- clean monoclinic HfO$_2$(-111) slab, Hf atom (in C9H17HfN2; bonded to 2 N and 5 C, and to 3 O of the surface) of the adsorbed product of the step HfCp(NMe2)3 → Hf(C5H5)(NMe2)2* + NMe2*, coverage 0.76 × 10¹⁴ cm⁻²: HSE06 ΔSCF on r²SCAN+rVV10 geometries (remark: its lab check passed, but had no case like this; its calibration, in a metal, may not carry over; the product may have lower forms; less sure for a transition metal in a compound) Hf 4f7/2 XPS peak position on a binding-energy scale zeroed at the adsorbate-free surface's vacuum level and calibrated with one measured line 21.60 eV